| Compound | Symmetry | System | Functional | Remark | Result |
|---|---|---|---|---|---|
| VWO$_4$ | No. 113 | Nb$_{W}$ defect, 25% Nb substitution | LDA | doubtful: the cells may be in different spin or electronic states, so their differences needn't come from the stated change | net spin magnetic moment per cell 9.014 Bohr magnetons |
| BiGaTe$_2$ | No. 166 | - | r²SCAN | doubtful | harmonic average of the effective mass of holes over crystal directions 0.055 m_e |
| Al$_3$Ga$_2$PdMg$_3$ | No. 157 | V$_{Al}^{0}$ defect, supercell size: 27 atoms | GGA-PBEsol | - | electronic density of states near the Fermi level (within about 0.4 eV) 0.379 states/eV per atom |
| FeBi2HfO6 | P21/c | - | TM | - | maximum site-projected spin moment 3.573 Bohr magnetons |